antipolar orthorhombic Pbca ZrO₂ with a lutetium cation fraction of 6.25% and a compensating oxygen-vacancy concentration of 1.56% of O sites, ε_xx = ε_yy = -2% referred to the polar phase's (111) plane, this phase's own lowest-energy orientation, one SQS realization, Zr₃₀Lu₂O₆₃ by HSE06 on r²SCAN+rVV10 geometries (remark: not checked against measurements) → theoretical band-gap energy (counting any defect levels) 4.79 eV
RuTi in Pm3̄m, Cl bound to the Ti vacancy, 8 Ru and 5 Ti around the chlorine atom by RPBE on rescaled r²SCAN geometries (remark: not checked against measurements) → ZPE-uncorrected E_bind(Cl_i–vacancy) with attraction taken as positive 3.77 eV, Cl–vacancy binding energy (relative to interstitial Cl, positive for attraction, with r2SCAN ZPE correction) 3.81 eV
α-quartz SiO₂ in P3₂21, nearest-neighbor Hf_Si–Zr_Si pair, charge +1, spin 1/2, about C1 symmetry, nucleus: O with 1 Si at 1.62 Å and 1 Zr at 1.90 Å, 2.52 Å from the atom with the most spin by r²SCAN on HSE06 geometries → ¹⁷O quadrupole coupling constant -2.40 MHz, net unpaired spin inside the atomic Voronoi polyhedron 0.050 electrons
pristine TiO₂-terminated (001) facet of SrTiO₃ in its tetragonal phase, etch step *TiF3 + HF(g) → *TiF3-F + H (on 1 O), where F is shared with Ti, Sr and Sr (HF splitting its H-F bond; once the site has reacted with 3 HF), 1.21 nm² supercell by r²SCAN+rVV10 (remark: not checked against measurements; other bonds change too; the product isn't quite the equation's) → energy change from the separated reactants to the product -1.67 eV
Si–O bond-breaking reaction of the HF₂⁻ anion with the silylated oxide or low-κ film model cluster Si(CH₂CH₂CF₃)(CH₃)₂-OSiH₃ in water, 3 additional explicit waters, etchant concentration 1 mol/L, direct mechanism with no adduct formation, alternative to the lowest-energy path located by PBE0-D3(BJ)/SMD//B3LYP-D4 (remark: this method missed its lab check) → Gibbs free energy of activation ΔG‡ at 25 °C for the greatest climb from the reactants or any previously reached minimum 102.9 kJ/mol
the aqueous oxidation of the Si-Ge bond of Si(GeH3)(OH)F-GeH3 (a cluster model of SiGe) by peracetic acid, 3 further explicit waters, etchant at 1 mol/L, multistep oxidation by PBE0-D3(BJ)/SMD//B3LYP-D4 (remark: this method missed its lab check) → G_rel of the reactant complex (RC) at 25 °C, with the infinitely separated reactants set to zero 17.2 kJ/mol, Gibbs energy of activation for TS1 measured from the separated reactants (Si-O formation and H transfer, 25 °C) 44.7 kJ/mol, free energy ΔG of the reaction intermediate referenced to infinitely separated reactants (adduct, 25 °C) 42.2 kJ/mol, G(TS2) − G(separated reactants) at 25 °C (TS2: Ge–O formation, Si–Ge and O–O cleavage) 54.5 kJ/mol, free energy of the product complex with respect to the isolated reactants at 25 °C -442.9 kJ/mol
bare hexagonal La2O3(0001), Cl atom (bonded to 3 La of the surface) of reacted SiCl4 (split into Cl3Si (on La and O) and Cl (on La)), coverage 0.83 per nm² by r²SCAN on r²SCAN+rVV10 geometries (remark: other products may be lower; a little less sure, as it converged slowly) → Bader charge on Cl in the core-hole state, including the charge of the hole 0.01 e, increase in the adsorbate's Bader electron population with the core hole (an overestimate of the charge transfer) 0.19
amorphous SiO2 between Ru(0001) electrodes with 1.1 more O per nm², Al on Ru's site (in the electrode's outer plane; nearest its centre are Al at 0.0 Å, O at 1.9 Å and Ru at 2.7 Å) in a stack by PBEsol on r²SCAN geometries (remark: atoms' shifts narrowly missed their lab check; one small model of the interface) → initial-state Ru 3d core-electron binding energy shift (ΔCEBE) induced by the defect on one atom lying 2.8 Å from its centre, the highest in value of 3 classes at that radius -0.09 eV, defect-induced initial-state Ru 3d core-level shift for one atom 2.9 Å from the defect center -0.22 eV, defect-induced initial-state Si 2p core-level shift for one atom 3.1 Å from the defect center 0.08 eV, defect-induced initial-state O 1s core-level shift for one atom 3.2 Å from the defect center -0.10 eV, defect-induced initial-state O 1s core-level shift for one atom 3.6 Å from the defect center 0.06 eV, defect-induced initial-state Ru 3d core-level shift for one atom 3.8 Å from the defect center -0.09 eV
the gas-phase abstraction Ru(cymene)(tmm) + CH3 → Ru(cyclo[C(CH(CH2)(CH3))CHCHC(CH3)CHCH])(tmm) + CH4, cymene: p-cymene, tmm: trimethylenemethane by ωB97X-D3(BJ) → activation entropy at 298 K and 1 bar relative to the separated reactants on the doublet surface -136.8 J/(mol K), ΔZPE‡ (doublet, relative to separated reactants) -3.5 kJ/mol
aqueous process that converts H₂O₂ + Sc(OH)₂(OScF₂(H₂O))(H₂O) to ScF₂(OOH)(H₂O) + Sc(OH)₃(H₂O), 1 mol dm⁻³ in pure water, undissociated forms, no explicit solvent by PBE0-D3(BJ)/SMD//B3LYP-D4 (remark: checked against only a few measurements) → free-energy change ΔG from reactants to products at 25 °C 27.6 kJ/mol
an intermediate of the gas-phase ligand exchange WOF4 + Al(N(CH3)2)3 → WO(N(CH3)2)F3 + Al(N(CH3)2)2F, singlet, with both the old and the new bonds by ωB97X-D3(BJ) → molar entropy at 298 K and 1 bar referenced to the isolated reactants -187.2 J/(mol K), total Hirshfeld charge of the reactant 1 fragment -0.08 e
the aqueous conversion of [Mn(C2H7NO)2(H2O)2]²⁺ (distorted octahedral, sextet, ligand bound by 2 alcohol OH and 2 amine N, protonated at coordinated alcohol O ×2) to [Mn(C2H7NO)2(H2O)3]²⁺ (octahedral, sextet, ligand bound by 1 alcohol OH and 2 amine N, protonated at alcohol O and coordinated alcohol O), balanced by liquid water; ligand, in any protonation state: ethanolamine by PBE0-D3(BJ)/SMD//B3LYP-D4 with no outer waters (remark: not checked against measurements) → change in standard Gibbs free energy at 25 °C 14.2 kJ/mol
bare Ti(0001) substrate, ordered monolayer of the phosphonic acid C12H27O3P (R-PO(OH)2 → RPO3H* + ½ H2, R = dodecyl), 4.49 molecules/nm², 1 per cell by rev-vdW-DF2 (remark: this kind of calculation missed its lab check; r2SCAN+rVV10's magnetism here may be an artefact; such tilts were far too large; without spin, though the layer may be magnetic) → off-normal tilt of the molecular chains 37 degrees
wurtzite AlN in P63mc, Sc on Al's site next to Ti on Al's site, charge 0, spin 1/2, about Cs symmetry, nucleus: Al with 4 N at 1.87 to 1.90 Å, 3.16 Å from the atom with the most spin, mean of 2 alike by r²SCAN on HSE06 geometries → ²⁷Al quadrupolar coupling constant 1.72 MHz, net unpaired spin inside the atomic Voronoi polyhedron 0.004 electrons
neutral Ge–Si bond hydrolysis in Ge(SiH₃)(OH)₂–SiH₃ (SiGe cluster model) in water, +2 explicit H2O, pure H2O, direct, no adduct by r²SCAN-D4/SMD//B3LYP-D4 (remark: this method missed its lab check; the change with temperature is unreliable; ωB97M-V's barriers for Ge and SiGe are far above those from measured etch rates) → log10 of the pseudo-first-order Eyring rate constant per bond in s⁻¹ at 80 °C in pure water -11.6, log10 of the pseudo-first-order Eyring rate constant per bond in s⁻¹ at 160 °C in pure water -8.6
CaF₂ in its bulk form in Fm-3m, etch reaction CaF2(s) + PMe3(g) → CaF2(PMe3)(g) by RPBE//r²SCAN+rVV10 (remark: only r2SCAN+rVV10 has a lab check's verdict) → ΔE_rxn per atom removed (overall reaction) 2.57 eV